Computed values

## Ta3Te2Se4 (Cm, no. 8)
HSE06+D3(BJ) results
density of states within about 0.4 eV of the Fermi level: 0.250 states/eV per atom
energy of mixing from TaTe2 and TaSe2 in the C2/m structure: 11.30 meV/atom

## Pb4SnSTe4 (Cm, no. 8)
PBEsol results
shortest distance between two atoms: 2.919 Å

## (0 0 1)-oriented Ca4PtAu surface (C2/c, no. 15), slab thickness = 8.2 Å
HSE06 results
work function: 2.9 eV

## CsRb4I5 (R-3m, no. 166)
SG4 results
hole mass (harmonic mean over directions): 1.257 m_e